According to MACE-MPA-0 (machine-learned potential), trigonal YLuSc₂O₆ (space group P-3m1) has a lowest ω_opt(Γ) (< 0 if imaginary) of 70.77 1/cm.
At the rigid-ion Morse (force field) level, rhombohedral ScZn₃AlO₆ (space group R3m) shows a lowest ω_opt(Γ) (< 0 if imaginary) of 67.76 1/cm.
According to DFT-r2SCAN, tetragonal Ag₂AlGaS₄ (space group I-42m) has a Debye temperature from elastic constants of 273.3 K.
At the r²SCAN+D3(BJ) level, trigonal ZrTeSe (space group P-3m1) (cell parameters taken from PdTeSe) shows a calculated bandgap energy of 0.00 eV.
According to DFT-HSE06, cubic K₂CaPbI₆ (space group Fm-3m) has a formation enthalpy of -1.39 eV per atom.
At the TM level, tetragonal Pb₅S₂SeTe₂ (space group I4mm) shows an atomic volume of 30.1 A^3/atom.
Experiment gives unstrained Nb3Si (A15, Pm-3n) a band gap of 0 eV (a metal, no gap). According to PBEsol+DMFT, Cr3Si-type Nb₃Si (-1.2% equibiaxial strain in (111)) has a calculated bandgap energy of 0.00 eV.
At the r²SCAN-L level, Cd3SnSeTe3 (space group R3m) (on the lattice of Mg3SnSeTe3) shows a N(E) within ~0.2 eV of E_F of 0.149 states/eV per atom.